First-principles data

monoclinic scandium aluminum indium nitride Sc$_{4}$AlInN$_{6}$ (C2/m) / DFT (PBEsol) (remark: doubtful: it includes the strain energy of another functional's geometry) / mixing enthalpy with respect to P$\bar{3}$m1 Sc$_{2}$InN$_{3}$ and P$\bar{3}$m1 Sc$_{2}$AlN$_{3}$ 25.51 meV/atom